{"compound": "In3 Rb1 S5", "space_group": "P2/m, No. 10", "system": "(1 0 1) slab, terminated by a half-occupied layer of Rb, with Rb and S beneath", "method": "r2SCAN+rVV10", "tensile surface stress τ averaged over in-plane directions [N/m]": 0.1}
{"compound": "ZrRhSn", "space_group": "P-62m", "system": "(10-10) surface, ending in Zr over Rh", "method": "r2SCAN", "workfunction [eV]": 3.91}
{"compound": "CdSiSb2", "space_group": "I-42d", "system": "Sb vacancy", "method": "HSE06", "remark": "further charges may be stable", "transition level ε(1-/0) measured from the VBM [eV]": 0.01, "transition level ε(1-/0) measured down from the CBM [eV]": 0.93}
{"compound": "half-Heusler MgNiSb", "space_group": "F-43m", "system": "(111) surface, ending in Sb over Ni and, on the other side, ending in Mg over Ni", "method": "r2SCAN", "mean surface energy γ [J m⁻²]": 1.09, "mean direction-averaged surface stress (tensile positive) [N/m]": -0.2}
{"compound": "B3 Ba3 In1 O9", "space_group": "R-3, No. 148", "system": "Ba–In exchange defect, charge: 0", "method": "r2SCAN", "antisite pair formation energy (nearby sites) [eV]": 1.77}
{"compound": "Cu1 Si1 Ti1", "space_group": "Pnma, No. 62", "system": "(1 0 0) slab, Ti-terminated, with Cu beneath", "method": "r2SCAN", "tensile surface stress τ averaged over in-plane directions [N/m]": -0.9}
{"compound": "Be1 Hg1 Se2", "space_group": "I-42d, No. 122", "system": "interstitial beryllium, in the growth that favours it most", "method": "r2SCAN with HSE06 band edges", "formation energy at the VBM for charge state +2 [eV]": 0.15, "formation energy at the VBM for charge state 0 [eV]": 3.59}
{"compound": "O6 Sr3 W1", "space_group": "R-3, No. 148", "system": "interstitial hydrogen", "method": "HSE06", "transition level ε(1-/1+) measured from the VBM [eV]": 3.83, "transition level ε(1-/1+) measured down from the CBM [eV]": 0.90}
{"compound": "Be1 Hg1 Te2", "space_group": "I-42d, No. 122", "system": "(1 0 2) slab, Te-terminated, with Hg2Be2Te2 beneath", "method": "r2SCAN+rVV10", "surface formation energy [J m⁻²]": 0.39}
{"compound": "Ca5Si2N6", "space_group": "C2/m", "system": "Ca vacancy, site 4h at 0 0.24 0.5", "method": "HSE06", "transition level ε(2-/1-) measured from the VBM [eV]": 0.65, "transition level ε(2-/1-) measured down from the CBM [eV]": 3.07}
{"compound": "quartz (SiO2)", "space_group": "P3221, No. 154", "system": "pair made of a boron substitutional on silicon and a tin substitutional on silicon", "method": "PBE0", "pair binding energy ((B_Si–Sn_Si)⁰ formed from B_Si⁰ + Sn_Si⁰, > 0 is attractive) [eV]": 0.36}
{"compound": "Al2 Mg1 N4 Si1", "space_group": "I-42m, No. 121", "system": "vacant nitrogen site", "method": "r2SCAN with HSE06 band edges", "full width at half maximum of the emission band at 300 K for electron capture at charge +2 [eV]": 0.65}
{"compound": "monoclinic Ga2O3", "system": "pair made of a lithium substitutional on gallium and a lithium substitutional on gallium", "method": "HSE06", "remark": "the host may rearrange around Li_Ga–Li_Ga(+1)", "pair binding energy ((Li_Ga–Li_Ga)¹⁺ formed from Li_Ga⁰ + Li_Ga¹⁺, > 0 is attractive) [eV]": 2.03}
{"compound": "Ag1 As3 K2 Se6", "space_group": "P21/c, No. 14", "system": "strontium substitutional on silver", "method": "r2SCAN+rVV10 with HSE06 band edges", "remark": "further charges may be stable", "ZPL position for hole capture by a center of charge -1 [eV]": 1.36, "structural relaxation energy after a defect of charge -1 captures a hole [eV]": 0.33, "average phonon energy for hole capture in charge state -1 [meV]": 15, "S (Huang–Rhys, lower bound) for h⁺ capture at q = -1": 21.9, "classical activation energy for non-radiative capture of a hole by the defect with charge -1 [eV]": 0.83, "peak emission energy Eem for hole capture at charge -1 (if radiative) [eV]": 1.04}
{"compound": "Sr5V3O12F", "space_group": "P63/m", "system": "O vacancy, site 6h at 0.53 0.13 0.25", "method": "r2SCAN with HSE06 band edges", "remark": "further charges may be stable", "ZPL position for hole capture by a center of charge +1 [eV]": 3.59, "structural relaxation energy after a defect of charge +1 captures a hole [eV]": 0.84, "average phonon energy for hole capture in charge state +1 [meV]": 80, "S (Huang–Rhys, lower bound) for h⁺ capture at q = +1": 10.6, "classical activation energy for non-radiative capture of a hole by the defect with charge +1 [eV]": 2.25, "peak emission energy Eem for hole capture at charge +1 (if radiative) [eV]": 2.75}
{"compound": "Al2 O7 Si2", "space_group": "C2/c, No. 15", "system": "magnesium substitutional on aluminum, in the growth that favours it most", "method": "r2SCAN with HSE06 band edges", "remark": "further charges may be stable", "formation energy at the VBM for charge state 0 [eV]": 1.33, "formation energy at the VBM for charge state -1 [eV]": 3.63}
{"compound": "C8H12MnN10O2", "space_group": "Cc, No. 9", "system": "(0 1 0) slab, H-terminated, with H, 2 H, C2N (out of C2ON3), N, H, C, CN, H, ON2 (out of C2ON3) and H beneath, from the bulk band edges", "method": "HSE06", "IP [eV]": 5.68}
{"compound": "Br1 Cl3 Mg2", "space_group": "R-3m, No. 166", "system": "interstitial chlorine", "method": "r2SCAN+rVV10 with HSE06 band edges", "zero-phonon energy for electron capture at a centre of charge 0 [eV]": 4.01, "dFC (electron capture, initial charge state 0) [eV]": 1.77, "photoluminescence peak energy for radiative recombination of a conduction-band electron with the defect in charge state 0 [eV]": 2.23, "full width at half maximum of the emission band at 300 K for electron capture at charge 0 [eV]": 0.77}
{"compound": "Cu3 Ti2", "space_group": "I4/mmm, No. 139", "system": "(1 0 1) slab, Cu-terminated, with Cu and Cu beneath and, on the other side, Ti-terminated, with Ti beneath", "method": "r2SCAN", "mean surface energy γ [J m⁻²]": 2.19, "mean direction-averaged surface stress (tensile positive) [N/m]": 2.5}
{"compound": "Pd3 Pt1 S4", "space_group": "P42/m, No. 84", "method": "r2SCAN", "E_hull [meV/atom]": 4, "cohesion energy [eV atom⁻¹]": 4.21, "ρ_calc [g/cm³]": 7.71, "ΔEf with SOC [eV atom⁻¹]": -0.474}
{"compound": "C6H8CdI2N4", "space_group": "C2/c, No. 15", "system": "(0 0 1) slab, H-terminated, with CH beneath, from the bulk band edges", "method": "HSE06", "E_vac − E_CBM [eV]": 1.09}
{"compound": "double perovskite Ba2ScTaO6", "space_group": "Fm-3m, No. 225", "system": "interstitial hydrogen, in the growth that favours it most", "method": "r2SCAN with HSE06 band edges", "formation energy at the VBM for charge state +1 [eV]": -1.32, "formation energy at the VBM for charge state -1 [eV]": 6.91}
{"compound": "L12 LiAl3", "system": "(1 1 1) slab, LiAl3-terminated, with LiAl3 beneath", "method": "r2SCAN", "workfunction [eV]": 3.99}
{"compound": "C2 Nb3 Sn2 Zr1", "space_group": "P3m1, No. 156", "system": "(10-11) slab, Sn-terminated, with Nb and C beneath", "method": "r2SCAN", "workfunction [eV]": 3.84}